Calculations on the recoil ejection of Hf from the surface of initially clean monoclinic HfO₂(-111) with 6.9 S per nm² substituted for O (kick along the outward normal to the Hf atom, which has 5 Hf-S bonds to the surface and lies 1.21 Å below the highest atom, 1.31 nm² cell at 0 K, one trajectory after a recoil of 16.09 eV) with r²SCAN molecular dynamics yield a gain in potential energy (at 13.99 fs) of 1.40 eV, a gain in potential energy (at 25.63 fs) of 2.27 eV, a gain in potential energy (at 40.42 fs) of 3.58 eV, a gain in potential energy (at 53.45 fs) of 4.84 eV, a gain in potential energy (at 70.38 fs) of 5.45 eV and a gain in potential energy (at 88.38 fs) of 6.63 eV.

With r²SCAN molecular dynamics, we obtain for the recoil ejection of InF from the surface of initially bare amorphous InGaZnO₄, with O replaced by 2 F at 7.7 per nm² (kick along the outward normal to the group InF as a whole with ligands that it shared with its neighbours, which has 2 In-O, 3 In-F and 1 F-Zn bonds to the surface and whose In lies 1.78 Å below the highest atom, 1.16 nm² cell at 0 K, one trajectory after a recoil of 9.486 eV) (remark: may be off, as the trajectory didn't conserve energy well; a learned potential made the glass) a gain in potential energy (at 157.57 fs) of 6.63 eV, a gain in potential energy (at 214.37 fs) of 6.72 eV and a gain in potential energy (at 289.99 fs) of 7.30 eV.